r2SCAN+U run on BaCaCoO4 (space group P21/m) finished: Ca NQCC (absolute value) = 2.27 MHz, highest nuclear quadrupole resonance frequency of calcium = 0.452 MHz, V_zz(Co) = 3.55 ×10²¹ V/m², asymmetry parameter of the electric field gradient at Co = 0.66, Co NQCC (absolute value) = 36.1 MHz, highest nuclear quadrupole resonance frequency of cobalt = 7.38 MHz
r2SCAN run on BaPdV2O8 (space group P-3) finished: V NQCC (absolute value) = 1.82 MHz, highest nuclear quadrupole resonance frequency of vanadium = 0.389 MHz
r2SCAN run on Al₅LaZn₂ (space group Immm) finished: Zn NQCC (absolute value) = 2.05 MHz, highest nuclear quadrupole resonance frequency of zinc = 0.591 MHz
r2SCAN+rVV10 run on C₂₂H₂₆Br₂CuN₂O₄ (space group P1̄) finished: Cu NQCC (absolute value) = 24.0 MHz, highest nuclear quadrupole resonance frequency of copper = 13.1 MHz, V_zz(Br) = 71.5 ×10²¹ V/m², asymmetry parameter of the electric field gradient at Br = 0.11, Br NQCC (absolute value) = 534 MHz, highest nuclear quadrupole resonance frequency of bromine = 267 MHz
r2SCAN+rVV10 run on Bi₂IS₄Sb (space group C2/m) finished: Sb NQCC (absolute value) = 61.5 MHz, highest nuclear quadrupole resonance frequency of antimony = 17.9 MHz, V_zz(I) = 27.3 ×10²¹ V/m², asymmetry parameter of the electric field gradient at I = 0.92, I NQCC (absolute value) = 454 MHz, highest nuclear quadrupole resonance frequency of iodine = 122 MHz
r2SCAN run on BaInPd (space group Pbcm) finished: Pd NQCC (absolute value) = 159 MHz, highest nuclear quadrupole resonance frequency of palladium = 47.7 MHz, V_zz(In) = -6.75 ×10²¹ V/m², asymmetry parameter of the electric field gradient at In = 0.78, In NQCC (absolute value) = 126 MHz, highest nuclear quadrupole resonance frequency of indium = 20.0 MHz
r2SCAN+U run on CeUVO6 (space group P-31c) finished: O NQCC (absolute value) = 1.48 MHz, highest nuclear quadrupole resonance frequency of oxygen = 0.412 MHz
r2SCAN run on BBaGaIr₂ (space group I4mm) finished: Ga NQCC (absolute value) = 16.5 MHz, highest nuclear quadrupole resonance frequency of gallium = 8.25 MHz, V_zz(B) = 2.32 ×10²¹ V/m², asymmetry parameter of the electric field gradient at B = 0.00, B NQCC (absolute value) = 2.28 MHz, highest nuclear quadrupole resonance frequency of boron = 1.14 MHz
r2SCAN+rVV10 run on Cs2MgZnAs2 (space group Ibam) finished: Mg NQCC (absolute value) = 3.21 MHz, highest nuclear quadrupole resonance frequency of magnesium = 0.905 MHz, V_zz(Zn) = -0.88 ×10²¹ V/m², asymmetry parameter of the electric field gradient at Zn = 0.54, Zn NQCC (absolute value) = 2.60 MHz, highest nuclear quadrupole resonance frequency of zinc = 0.742 MHz
r2SCAN run on Al₃NiSi₂Ti₃ (space group P6̄2m) finished: Ni NQCC (absolute value) = 6.64 MHz, highest nuclear quadrupole resonance frequency of nickel = 3.32 MHz, V_zz(Al) = -1.03 ×10²¹ V/m², asymmetry parameter of the electric field gradient at Al = 0.20, Al NQCC (absolute value) = 3.66 MHz, highest nuclear quadrupole resonance frequency of aluminum = 1.09 MHz
r2SCAN run on LaNi2Zn5 (space group Immm) finished: Ni NQCC (absolute value) = 3.26 MHz, highest nuclear quadrupole resonance frequency of nickel = 1.71 MHz
r2SCAN+rVV10 run on C₁₄H₃₄B₁₈CoOS₄ (space group P1) finished: O NQCC (absolute value) = 8.04 MHz, highest nuclear quadrupole resonance frequency of oxygen = 2.20 MHz
r2SCAN run on Sr2H3I (space group P-3m1) finished: I NQCC (absolute value) = 174 MHz, highest nuclear quadrupole resonance frequency of iodine = 52.1 MHz
r2SCAN run on HoInZn (space group P6₃/mmc) finished: In NQCC (absolute value) = 153 MHz, highest nuclear quadrupole resonance frequency of indium = 25.5 MHz
r2SCAN+U run on Cs₂F₆MnRb (space group I4/m) finished: Rb NQCC (absolute value) = 7.69 MHz, highest nuclear quadrupole resonance frequency of rubidium = 3.84 MHz, V_zz(Mn) = -8.93 ×10²¹ V/m², asymmetry parameter of the electric field gradient at Mn = 0.00, Mn NQCC (absolute value) = 71.3 MHz, highest nuclear quadrupole resonance frequency of manganese = 21.4 MHz
r2SCAN+rVV10 run on Ba₂InLuS₅ (space group Cmc2₁) finished: In NQCC (absolute value) = 220 MHz, highest nuclear quadrupole resonance frequency of indium = 34.9 MHz
r2SCAN run on double half-Heusler FeNiSb₂Ti₂ finished: Sb NQCC (absolute value) = 53.6 MHz, highest nuclear quadrupole resonance frequency of antimony = 14.4 MHz
r2SCAN run on Cs2Bi2Al2O7 (space group P-3m1) finished: Bi NQCC (absolute value) = 515 MHz, highest nuclear quadrupole resonance frequency of bismuth = 85.8 MHz, V_zz(Al) = -0.34 ×10²¹ V/m², asymmetry parameter of the electric field gradient at Al = 0.00, Al NQCC (absolute value) = 1.22 MHz, highest nuclear quadrupole resonance frequency of aluminum = 0.365 MHz
r2SCAN run on CeCo₂Ge₂ (space group I4/mmm) finished: Ge NQCC (absolute value) = 43.3 MHz, highest nuclear quadrupole resonance frequency of germanium = 7.21 MHz
r2SCAN run on AuBaIn₂Pd (space group P4/nmm) finished: Pd NQCC (absolute value) = 126 MHz, highest nuclear quadrupole resonance frequency of palladium = 37.7 MHz
r2SCAN run on B₄Ca₂Co₅ (space group Fmmm) finished: B NQCC (absolute value) = 0.653 MHz, highest nuclear quadrupole resonance frequency of boron = 0.333 MHz
r2SCAN+rVV10 run on C₁₅H₁₈INO (space group P1̄) finished: N NQCC (absolute value) = 4.18 MHz, highest nuclear quadrupole resonance frequency of nitrogen = 3.27 MHz, V_zz(I) = 109 ×10²¹ V/m², asymmetry parameter of the electric field gradient at I = 0.09, I NQCC (absolute value) = 1818 MHz, highest nuclear quadrupole resonance frequency of iodine = 545 MHz
r2SCAN run on ZrNiIn5 (space group P4/mmm) finished: Ni NQCC (absolute value) = 1.64 MHz, highest nuclear quadrupole resonance frequency of nickel = 0.820 MHz
r2SCAN run on LaCuGa (space group Pnma) finished: Cu NQCC (absolute value) = 9.82 MHz, highest nuclear quadrupole resonance frequency of copper = 4.95 MHz, V_zz(Ga) = 0.96 ×10²¹ V/m², asymmetry parameter of the electric field gradient at Ga = 0.98, Ga NQCC (absolute value) = 3.96 MHz, highest nuclear quadrupole resonance frequency of gallium = 2.28 MHz